Computed values

[MACE-MPA-0 (machine-learned potential)] PbCaRu2O6 (I-42m): ΔH_f = -1.48 eV atom⁻¹